Calculated properties

the gas-phase dissociative ionization e⁻ + WO2Et2 → W(O)Et2⁺ (rearranged) + O + 2 e⁻ was studied in CCSD(T)//ωB97X-D3(BJ) (remark: not checked against measurements), where its 0 K thermochemical threshold energy equals 14.18 eV.
the gas-phase dissociative ionization e⁻ + SbMe2(NEt2) → SbMe2⁺ + NEt2 + 2 e⁻ was studied in r2SCAN-D4//ωB97X-D3(BJ) (remark: not checked against measurements), where its 0 K thermochemical threshold energy equals 9.53 eV.
the gas-phase dissociative electron attachment e⁻ + MgCpPh → MgPh + Cp⁻ was studied in r2SCAN-D4//ωB97X-D3(BJ) (remark: not checked against measurements), where its 0 K thermochemical threshold energy equals 1.77 eV.
Within r2SCAN-D4//ωB97X-D3(BJ), the gas-phase dissociative ionization e⁻ + AsH2(NMe2) → AsH2 + NMe2⁺ (rearranged) + 2 e⁻ (remark: not checked against measurements) is found to have a 0 K thermochemical threshold energy of 8.01 eV.
the gas-phase dissociative ionization e⁻ + AlMe(acac) → Al(acac)⁺ + CH3 + 2 e⁻ (acac: acetylacetonato) was studied in CCSD(T)//ωB97X-D3(BJ) (remark: not checked against measurements), where its 0 K thermochemical threshold energy equals 8.71 eV.
the gas-phase ion-pair formation e⁻ + AlCl2(OtBu) → AlCl(OtBu)⁺ (rearranged) + Cl⁻ + e⁻ was studied in CCSD(T)//ωB97X-D3(BJ) (remark: not checked against measurements), where its 0 K thermochemical threshold energy equals 8.52 eV.
Within B2GP-PLYP-D3(BJ)//ωB97X-D3(BJ), the gas-phase ion-pair formation e⁻ + FeCpMe(CO)2 → FeCp(CO)2⁺ + CH3⁻ + e⁻ (remark: not checked against measurements) is found to have a 0 K thermochemical threshold energy of 9.65 eV.
the gas-phase ion-pair formation e⁻ + Ti(vinyl)(NMe2)3 → Ti(vinyl)(NMe2)2⁺ + NMe2⁻ + e⁻ was studied in PBE0-D3(BJ)//ωB97X-D3(BJ) (remark: not checked against measurements), where its 0 K thermochemical threshold energy equals 8.64 eV.